With HSE06, we obtain for tetragonal CS2Sc4Se in I4/mmm a second-order elastic constant C33 of 227.3 GPa, a second-order elastic constant C44 of 61.72 GPa, a highest Gamma-point phonon wavenumber of the calculated cell of 551.5 1/cm, a Poisson's ratio (Voigt–Reuss–Hill average) of 0.210, a polycrystalline longitudinal sound velocity of 7.195 km/s and a polycrystalline transverse sound velocity of 4.359 km/s.

Calculations on the (010) surface of CsNa2H2F in Immm (6.9 Å film) with HISS+SOC yield an E_vac − E_CBM of 0.64 eV.

With HSEsol, we obtain for a slab cut parallel to the (010) plane of Cs2Se (about 10 Å thick) a calculated direct band gap of 2.551 eV.

With r²SCAN, we obtain for tetragonal Fe4PdPt5 in P4/mmm a length of lattice vector a of 2.735 Å and a unit-cell parameter c of 18.95 Å.